formula & space group & functional & r2SCAN gap without SOC [eV] & measured \\
\hline
orthorhombic MgY2S4 & Cmc2_1 & r2SCAN & 1.72 & MgY2S4 (phase not stated): band gap = 2.38 eV (monoclinic) \\